## hexagonal lanthana in #164, Hf–vacancy complex (Hf_La–v_O), charge 0, spin 1/2, on the O site with 4 La at a mean 2.39 Å, about Cs symmetry, nucleus: La with 7 O at 2.37 to 2.78 Å, 3.86 Å from the atom with the most spin
DFT-HSE06 results
remark: hardly checked against measurements for such a metal; this charge is never the stable one; the orbital term is left out, and may be large; the isotropic part lacks core polarization
smallest-magnitude principal value of the ¹³⁹La hyperfine tensor: -5.02 MHz
intermediate-magnitude principal value of the ¹³⁹La hyperfine tensor: -11.0 MHz
¹³⁹La A-tensor principal component (largest in magnitude): -12.5 MHz